Computed values

Si: the Si(001) surface with 1 C, 2 Cl and 1 Si added, structure c1d6f5 was studied in r2SCAN meta-GGA, where its energy relative to the initial configuration equals -0.42 eV.